First-principles data

| Formula | System | Theory | Remark | Binding energy Eb of the hafnium 4f7/2 level with respect to the vacuum level of the surface without adsorbates (calibrated to one measured line) [eV] |
|---|---|---|---|---|
| bare monoclinic HfO2(001) | surface Hf atom (bonded to 4 O and 2 H, and to Si of the adsorbate; 0.8 Å below the adsorbate-free surface's top heavy atom) beside intact adsorbed trisilylamine, coverage 0.95 per nm² | PBEsol ΔSCF on r²SCAN+rVV10 geometries | its lab check passed, but had no case like this; the surface is metastable, as it has a lower form; its calibration, in a metal, may not carry over; at best metastable, as a reacted form is lower; a bond of the surface opens; less sure for a transition metal in a compound | 21.62 |